Hf0.5Zr0.5O2 (polar orthorhombic, Pca2_1) co-doped with Gd on 6.25% and Ge on 3.12% of cation sites, with charge-compensating vacancies on 1.56% of the O sublattice, zero stress, single Zr15Hf14Gd2GeO63 SQS, single domain, axis 1 ∥ long axis, axis 3 ∥ P (fluorite reference) | r2SCAN+rVV10 (remark: not checked against measurements; functionals disagree widely) | piezoelectric charge constant d33: -1.6 pm/V | d33,f of a substrate-clamped film along the c axis: -2.96 pm/V
ZrO2 (polar orthorhombic, Pca2_1) co-doped with Y on 12.5% and Si on 6.25% of cation sites, with charge-compensating vacancies on 3.12% of the O sublattice, zero stress, single Zr26Y4Si2O62 SQS, single domain, axis 1 ∥ long axis, axis 3 ∥ P (fluorite reference) | DFT (LDA) (remark: not checked against measurements; the polar phase is strongly distorted) | piezoelectric charge constant d33: -2.4 pm/V | piezoelectric charge constant d31: 8.2 pm/V | piezoelectric charge constant d32: -3.1 pm/V | piezoelectric charge constant d15: 5.2 pm/V | piezoelectric charge constant d24: 14.6 pm/V | d33,f of a substrate-clamped film along the c axis: -1.25 pm/V
polar orthorhombic (Pca21) Hf0.5Zr0.5O2 with Ga on 3.12% of the cation sites and F on 1.56% of the anion sites, stress-free, one quasi-random Zr16Hf15GaO63F cell, single domain, axis 1 the long one and 3 along the polarization as counted from fluorite | DFT-HSE06 (remark: not checked against measurements) | piezoelectric charge constant d33: -1.7 pm/V | piezoelectric charge constant d31: -5.1 pm/V | piezoelectric charge constant d32: -1.8 pm/V | piezoelectric charge constant d15: -5.0 pm/V | piezoelectric charge constant d24: 7.0 pm/V | d33,f of a substrate-clamped film along the c axis: -3.46 pm/V
polar orthorhombic (Pca21) HfO2 with Mg on 3.12% of the cation sites, compensating vacancies on 1.56% of the O sites and uncompensated vacancies on 3.12% of the O sites, stress-free, one quasi-random Hf31MgO61 cell, single domain, axis 1 the long one and 3 along the polarization as counted from fluorite | DFT-r2SCAN (remark: not checked against measurements) | piezoelectric charge constant d33: -2.1 pm/V | piezoelectric charge constant d31: -3.3 pm/V | piezoelectric charge constant d32: -1.6 pm/V | piezoelectric charge constant d15: -3.5 pm/V | piezoelectric charge constant d24: 6.5 pm/V | d33,f of a substrate-clamped film along the c axis: -3.56 pm/V
polar orthorhombic (Pca21) Hf0.5Zr0.5O2 with Ba on 6.25% of the cation sites and W on 6.25% of the cation sites, stress-free, one quasi-random Hf14Zr14Ba2W2O64 cell, single domain, axis 1 the long one and 3 along the polarization as counted from fluorite | DFT-r2SCAN (remark: not checked against measurements; uncertain, as one strain is very soft) | piezoelectric charge constant d33: -3.2 pm/V | piezoelectric charge constant d31: -15.1 pm/V | piezoelectric charge constant d32: -2.4 pm/V | piezoelectric charge constant d15: -11.5 pm/V | piezoelectric charge constant d24: 11.4 pm/V